Computed values

MoSSe (Se-Mo-S upward) atop MoSSe (S-Mo-Se upward), AbA AbA stacked, under a vertical pressure of 4 GPa, sites lettered from the bottom, anions in capitals by HSE06-D3(BJ) on r2SCAN+rVV10 geometries (remark: not checked against measurements; sensitive to the layer spacing, which this method didn't relax) → energy (enthalpy) relative to AbA BcB stacking 261.40 meV per unit cell
bilayer of WSSe (Se-W-S from the bottom) over WSSe (S-W-Se from the bottom) at the stacking midway between AbA BcB and AbA CaC, under a vertical pressure of 4 GPa, sites lettered from the bottom, anions in capitals by r2SCAN+rVV10 (remark: not checked against measurements) → energy (enthalpy) relative to AbA BcB stacking 33.88 meV per unit cell, interlayer spacing between the facing atomic planes 3.062 Å